Calculated properties

formula; symmetry; system; method; relative energy vs. the Pm ordering with 45% heteroatomic pairs [meV atom⁻¹]
ordered WS1.25Se0.75; Pm; Pm order with 35% unlike pairs; GFN1-xTB (tight binding); 0.569